Calculated properties

Crystal & Symmetry & Case & Method & Remark & Result \\
\hline
Li3Al2GaO6 & Cm & - & r²SCAN & - & conduction-band effective mass 0.41 m_0 \\
CaBiS2Br & C2/m & point defect O_S (4-fold site), 1 in 12 & r2SCAN+D3(BJ)-ATM & doubtful: it includes the strain energy of another functional's geometry & substitution energy E_sub -1.04 eV \\
CaCr2Se4 & P2/m & point defect Ti_Cr (site 2 of 2), 1 in 8 & r2SCAN+rVV10 & - & total spin moment m_s of the cell 22 μB; highest spin moment of any atom 3.087 μB \\
InAlN2 & Pm & point defect C_N (site 3 of 8), 1 in 16 & LDA & - & total spin moment m_s of the cell 1 μB; highest spin moment of any atom 0.463 μB \\
CaVB4 & P6/mmm & point defect Mn_V, 1 in 4 & TPSS & doubtful: the average over energy may be far from the value at the Fermi level itself, and can even change the other way & DOS within ~0.4 eV of E_F 0.362 states/eV per atom \\
Ti2Co3Al2 & R3m & - & EAM (force field) & doubtful: it relaxed to a cell whose proportions differ from the given one's by over 8% & compression modulus 114 GPa \\
Mg5YPt & Cmcm & - & LDA & - & DOS within ~0.4 eV of E_F 0.487 states/eV per atom \\
Zr4GaSnC2 & P-6m2 & - & PET-OMAD-S (machine-learned potential) & - & compression modulus 123 GPa \\
Sc3CoAu2 & P4/mmm & point defect Mg_Sc (13-fold site), 1 in 12 & r²SCAN & - & DOS within ~0.4 eV of E_F 0.595 states/eV per atom; spin polarisation in the vicinity of the Fermi level 2.54 %; total spin moment m_s of the cell 2.026 μB; highest spin moment of any atom 1.392 μB \\
Ca2CdSbBi & Cmc21 & - & r2SCAN+D3(BJ)-ATM & - & calculated largest gap near E_F 0.492 eV; calculated energy of the lowest unoccupied state relative to the highest occupied state 0.492 eV \\
GdPd2O4 & I41/a & neutral point defect V_O, 28-atom cell, from the pure elements & GGA-PBEsol & - & energy of formation 2.48 eV \\
Ba3ZrRu2O9 & P63/mmc & point defect Cr_Ru, 1 in 4 & MS0 & doubtful: it includes the strain energy of another functional's geometry & substitution energy E_sub -3.02 eV \\
RbGaP & C2/m & (010) surface, 9.9 Å film & r²SCAN & - & ionization energy 2.42 eV \\
Co4NiCu & P3m1 & (11-20) face, 4.9 Å film & GGA-PBEsol & - & calculated energy gap 0.00 eV \\
Hf3VS4Se4 & Pm & 2D form, 2 layers & BEEF-vdW & - & DOS within ~0.2 eV of E_F 0.382 states/eV per atom; spin polarisation in the vicinity of the Fermi level 89.45 %; highest spin moment of any atom 1.204 μB \\
GaAl4N2As3 & R3m & (11-20) face, 7.3 Å film & PET-OMAD-S (machine-learned potential) & doubtful: the cells may differ in a second way, such as a distortion that only some of them made, so their differences needn't come from the stated change & E_surf 0.19 J m⁻² \\